DFT results

With PBEsol0, we obtain for tetragonal Ca2TeH2 (I4/mmm, tetragonal) a theoretical minimum direct band gap of 3.187 eV. Calculations on rhombohedral CaPS3 (R-3, rhombohedral) with SCAN (remark: doubtful: it includes the strain energy of another functional's geometry) yield a ΔEf of -1.2 eV per atom. Calculations on In5GaN4As2 (P1) with r²SCAN yield an average distance d_avg from Ga to the 2 nearest atoms of 1.991 Å. Calculations on Cs2KInI4 (P2/m) with mBEEF yield a ΔEf of -1.5 eV per atom. Calculations on K2Li2MgZnTe4 (Cm) with LAK yield a mh* (harmonic average over directions) of 0.614 m₀. Calculations on cubic BaThF6 (Fm-3m, cubic) with HISS yield a theoretical E_gap of 9.2 eV. With HSE, we obtain for tetragonal CuHg2InSe4 (I-4, tetragonal) an electron band mass of 0.03 m₀. Calculations on Cs2N3Br (P4/mbm) with GGA-PBEsol yield a stiffness matrix element C33 of 28.35 GPa, a stiffness matrix element C44 of 8.08 GPa, a VRH Poisson's ratio of 0.270, an isotropic aggregate VP of 2.648 km s⁻¹, an isotropic aggregate VS of 1.485 km s⁻¹ and a θD from elastic constants of 164.7 K. Calculations on monoclinic CsKSn2O3 (C2, monoclinic) with PBEsol+D3 yield a mh* (harmonic average over directions) of 0.245 m₀. With GGA-PBEsol, we obtain for cubic Ti3Sn (Pm-3n, cubic) a density of states within about 0.2 eV of the Fermi energy of 1.644 states/eV per atom, a shear modulus (VRH average) of 37.64 GPa, an E_VRH of 102.6 GPa, a stiffness matrix element C11 of 213.6 GPa, a stiffness matrix element C12 of 79.75 GPa and a stiffness matrix element C44 of 25.09 GPa. Calculations on tetragonal FeCoS2 (P-4m2, tetragonal) (lattice parameters set to MnCoS2 values) with r²SCAN+rVV10 yield a density of states within about 0.2 eV of the Fermi energy of 0.392 states/eV per atom and an avg. Fermi velocity vF of 4.061 10⁵ m/s. Calculations on rhombohedral In6AlAs6Sb (R3m, rhombohedral) (at a pressure of 2 GPa) with r²SCAN yield a relative volume change of -3.232 %.